When an O vacancy near the interface of amorphous SiO2 on amorphous InGaZnO4 (model 2) (1.8 Å into the amorphous SiO2 from interface 1, total charge +1, reaction: among the atoms of Si-H-Si, a step that breaks In-O, In-O, Zn-O, O-Si and Si-H and forms In-O, In-O, Si-Si and O-H) is calculated with r2SCAN meta-GGA (remark: one path at one site in one model; the products have a lower arrangement; not checked against measurements), the reaction energy (final less initial state) is 1.78 eV. When a Si dangling bond (backed by three Si, a centre of the Pb family) near the interface of SiO2 on (110) silicon (0.9 Å into the Si from interface 1, total charge 0, reaction: Si• + NH3 → Si-NH2 + H) is calculated with r2SCAN meta-GGA (remark: one path at one site in one model; the released atom ends up bonded, not free; an end point may not be fully relaxed; the path dips below its start; not checked against measurements), the reaction energy (final less initial state) is 0.21 eV. When normal Al-O bond near the interface of a-Al2O3 on a-InGaZnO4 (0.1 Å into the amorphous InGaZnO4 from interface 1, total charge 0, reaction: Al-O + H2 → Al-H + H-O) is calculated with r2SCAN meta-GGA (remark: one path at one site in one model; the bonds that change differ from those named; not checked against measurements), the reaction energy (final less initial state) is 1.68 eV. We ran LC-ωPBE on a Si dangling bond (backed by one Ge, one O and one Si) near the interface of HfO2/SiO2 on Si0.5Ge0.5(001) strained to Si (0.7 Å into the Si0.5Ge0.5 from interface 1, the upper (001) face of Si0.5Ge0.5 against SiO2, total charge 0, reaction: Si• + H2O → Si-OH + H) (remark: one path at one site in one model; the molecule starts bonded to another atom; the released atom ends up bonded, not free; the products have a lower arrangement; not checked against measurements) and found that its reaction energy (final less initial state) is 1.53 eV. When a near-interface N dangling bond with three Ga back bonds for Si3N4 on polar-oriented GaN (0.9 Å into the GaN from interface 2, the N face, (000-1), of GaN against Si3N4, total charge 0, reaction: N-H + H′2 → N-H′ + HH′) is calculated with HSE06 hybrid DFT (remark: one path at one site in one model; not checked against measurements), the reaction energy (final less initial state) is 0.68 eV. When an unsaturated bond on a Ga atom bonded to three N atoms, close to the interface of SiO2 on GaN(1-100) (0.7 Å into the GaN from interface 1, total charge 0, reaction: Ga• + H2 → Ga-H + H) is calculated with HSE06 hybrid DFT (remark: one path at one site in one model; the end was held apart, and is no minimum; not checked against measurements), the reaction energy (final less initial state) is 0.97 eV. We ran r2SCAN+rVV10 on normal In-O bond near the interface of a-Al2O3 on a-In3GaZn2O8 (3.3 Å into the amorphous In3GaZn2O8 from interface 2, total charge 0, reaction: In-O + H2 → In-H + H-O) (remark: one path at one site in one model; the bonds that change differ from those named; an end point may not be fully relaxed; the path dips below its end; not checked against measurements) and found that its reaction energy (final less initial state) is 0.07 eV. We ran RPBE on a germanium dangling bond back-bonded to three germanium atoms near the interface of Al2O3 with Ge(001) (0.7 Å into the Ge from interface 1, the upper (001) face of Ge against Al2O3, total charge 0, reaction: Ge-H → bare Ge + H in a nearby bond) (remark: one path at one site in one model; the bonds that change differ from those named; may include a change elsewhere in the stack; not checked against measurements) and found that its reaction energy (final less initial state) is 0.65 eV.